Simulation summary

r²SCAN on r²SCAN+rVV10 geometries gives a surface Mo atom (bonded to H and 10 Mo, and to Si of the adsorbate; level with the adsorbate-free surface's top heavy atom; one of 2 alike) beside reacted SiH2(NEt2)2 (split into C8H21N2Si (on Mo) and H (on Mo)) on pristine Mo(110) (coverage 0.65 per nm²) (remark: other products may be lower) a ground-state Bader charge of Mo of 0.13 e, an atoms-in-molecules (AIM) charge on Mo with the core vacancy present and its charge counted of -0.36 e and an initial-state ΔBE(Mo 3d5/2) range across like atoms (max − min) of 0.11 eV.